compound & symmetry & system & functional & remark & ⁶⁷Zn A-tensor principal value closest to zero [MHz] & ⁶⁷Zn HFC tensor eigenvalue of intermediate magnitude [MHz] & ⁶⁷Zn A-tensor principal value (largest by magnitude) [MHz] \\
\hline
ZnO (zinc monoxide) & - & nearest-neighbor N$_{O}$–V$_{O}$ pair, charge +2, spin 1/2, about Cs symmetry, nucleus: Zn with 1 N at 1.94 Å and 3 O at 1.98 Å, 1.94 Å from the atom with the most spin & hybrid DFT (HSE06) & the isotropic part lacks core polarization & -20.7 & -21.0 & -27.6 \\
InGaZnO$_{4}$ (indium gallium zinc oxide) & P2/m & point defect Os$_{Ga}$, Ga and Zn ordered in rows, charge +3, spin 1, about Cs symmetry, nucleus: Zn with 4 O at 1.91 to 2.10 Å, 3.32 Å from the atom with the most spin, mean of 2 alike & hybrid DFT (HSE06) & the isotropic part lacks core polarization & 2.06 & 2.37 & 3.12 \\